r²SCAN+rVV10 run on amorphous SiO2 with a methylated surface, used as a model of SiOCH, having 2.8 Si-CH3 and 1.4 OH per square nanometer, reaction O-H* + HfCl4 → O-HfCl3* + HCl at a full inhibitor layer of (dimethylamino)trimethylsilane (bound by SiMe3(NMe2) + H* → SiC3H9* + C2H7N; 0.7 per nm²), 1.45 nm² supercell (remark: not checked against measurements; one patch of a glass that a learned potential made; the slab may have a lower form) finished: transition-state energy (relative to the separated reactants) = 0.23 eV, activation barrier (from the adsorbed state) = 0.68 eV, shift of the transition-state energy by the inhibitor (inhibited less uninhibited surface, each at its best site) = 0.52 eV, reaction energy (from the separated reactants to the adsorbed products) = -0.02 eV, reaction energy (from the separated reactants to the separated products) = 0.33 eV